{"formula": "palladium selenide (Pd3Se)", "sg": "No. 63", "case": "(110) surface, 9.1-Å-thick slab", "xc": "HSE06", "computed band gap [eV]": 0.0}